{"compound": "low-density amorphous structure of InGaZnO4 at 4.75 grams per cubic centimetre", "system": "In atom (neighbours O at 2.10, 2.11, 2.15, 2.17 and 2.29 Å; nearest metal Zn at 3.02 Å; 2.97 Å from the defect) at interstitial H (charge +1; as a hydroxyl; nearest metals Ga at 2.5 Å, In at 2.8 Å, In at 2.9 Å, In at 3.0 Å and In at 3.0 Å)", "method": "r2SCAN meta-GGA", "remark": "not checked against measurements; a learned potential made the glass; includes a lasting rearrangement of the glass; without the cell's charged background, about 0.2 eV higher per unit of positive charge; with the core hole its sign may differ", "initial-state In 1s binding-energy shift (relative to its element's mean in the defect-free film) [eV]": 0.58, "initial-state In 1s binding-energy shift (relative to the same atom without the defect) [eV]": 0.69}